| Crystal | Symmetry | Method | Remark | Net moment [μB/atom] |
|---|---|---|---|---|
| Mo2P3 | P6_3/mmc, hexagonal | r²SCAN | - | 0.00 |
| Mn3MoO6 | R3, rhombohedral | r2SCAN+U | the magnetic order is undecided | 0.50 |
| PbMo2O6 | P4/mmm, tetragonal | r²SCAN | - | 0.00 |
| SrPtH4 | Immm, orthorhombic | r²SCAN | - | 0.00 |
| ZrAuAl | F-43m, cubic | r²SCAN | - | 0.00 |
| HfIrH3 | Cmcm, orthorhombic | r²SCAN | - | 0.00 |
| YbBeSi | P4/nmm | BEEF-vdW | - | 0.00 |
| Zn2Pt3O8 | P-1, triclinic | r²SCAN | - | 0.00 |
| K2AgNbO4 | Amm2, orthorhombic | r²SCAN | - | 0.00 |
| TaIr | Pmma | r²SCAN | - | 0.00 |
| RbCON | R-3c, rhombohedral | r²SCAN | - | 0.00 |
| ordered Rb0.5Na0.5ScO2 | P2/m, monoclinic | r2SCAN+rVV10 | - | 0.00 |
| Pm3AgSnS7 | P6_3, hexagonal | r²SCAN | 4f moments left out | 0.00 |
| Ca2BiVO6 | Cmcm | r²SCAN | - | 0.00 |
| NH4ClO3 | R3m, rhombohedral | r2SCAN+D4 | - | 0.00 |
| Nb2Pd | P-3m1 | r²SCAN | - | 0.00 |
| SrHfN2 | P4/nmm | HSE | - | 0.00 |
| Cu4GeS4 | P2_1/c, monoclinic | r2SCAN+rVV10 | - | 0.00 |
| Cs2KAlBr6 | Fm-3m | r2SCAN+rVV10 | - | 0.00 |
| Ag3NbSe4 | I-43m, cubic | r2SCAN+rVV10 | - | 0.00 |
| Ba2LaInO5 | Pna2_1, orthorhombic | r²SCAN | - | 0.00 |
| BaGa2Se2S2 | Cccm, orthorhombic | r²SCAN | - | 0.00 |
| RbLaPdO3 | C2/m, monoclinic | r²SCAN | - | 0.00 |
| Sn3SeS2 | Cmc2_1, orthorhombic | r²SCAN | - | 0.00 |
| SrGeSb | Cmcm | r²SCAN | - | 0.00 |
| Ta2MoFe | Fm-3m, cubic | r²SCAN | - | 0.00 |
| K2Pb2O3 | I213 | r²SCAN | - | 0.00 |
| ZnNi(CN)4 | I-4m2, tetragonal | GGA-PBE | - | 0.00 |
| ordered Hg0.25Cd0.75Se | C2/m, monoclinic | r²SCAN | - | 0.00 |
| Zr3Pt | Pm-3n, cubic | DFT-LDA | - | 0.00 |
| Sc3Ru | I-42m, tetragonal | GGA-PBEsol | - | 0.00 |
| Sr2TiGe2O8 | P4bm, tetragonal | r²SCAN | - | 0.00 |